Calculated properties

At the PET-OMAD-S (machine-learned potential) level, ordered Ga₀.₂Al₀.₈N (No. 44) (cell parameters taken from InAl₄N₅) shows a bulk modulus of 148 GPa. According to r2SCAN, Ga₄NP₂As (No. 156) (ordered P3m1 structure with 20% unlike-atom pairs) has a volume of 18.6 Å³ per atom.